compound & symmetry & case & functional & result \\
\hline
Ca5Au2 & P-1, #2 & Sr-on-Ca substitution (SrCa) (3-fold site), 1 in 20 & r²SCAN & lattice constant a 6.940 Å; lattice constant b 7.748 Å; lattice constant c 9.105 Å; mean distance from the doped site to its 3 nearest neighbours 3.222 Å; change in volume per atom 1.071 % \\
CaYZn4 & Immm & - & PET-OMat-S (machine-learned potential) & lowest optical phonon at the zone centre (negative if imaginary) -33.04 cm⁻¹ \\